First-principles data

At the optB86b-vdW level, monoclinic Nb4Rh4AsP3 in Pm (remark: doubtful: it includes the strain energy of another functional's geometry) shows an excess enthalpy over a mechanical mixture of Pnma NbRhP and Pnma NbRhAs of 2.054 meV per atom.